{"compound": "InGa2AlO6", "space_group": "Pna21, orthorhombic", "method": "HSE06", "calculated band gap [eV]": 4.20}
{"compound": "Ag16Ga7Al8SbS32", "space_group": "P1, triclinic", "system": "spin polarisation off", "method": "r2SCANh", "calculated band gap [eV]": 2.18}
{"compound": "LuGa24Al7N32", "space_group": "P1, triclinic", "method": "r2SCANh", "calculated band gap [eV]": 3.61}
{"compound": "SrMg2N2", "space_group": "P-3m1", "method": "HSE06", "calculated band gap [eV]": 2.91}
{"compound": "ordered ZnTe0.2Se0.8", "space_group": "I-4m2, tetragonal", "method": "G0W0 with spin-orbit coupling", "calculated band gap [eV]": 2.22}
{"compound": "MgTa2N4", "space_group": "Cmcm", "method": "DD-RSH-CAM with spin-orbit coupling", "calculated band gap [eV]": 1.28}
{"compound": "Hg3CdS4", "space_group": "I-42m", "method": "HSE06", "calculated band gap [eV]": 0.82}
{"compound": "ordered Ge0.125Si0.875", "space_group": "P-43m, cubic", "method": "DD-RSH-CAM with spin-orbit coupling", "calculated band gap [eV]": 0.91}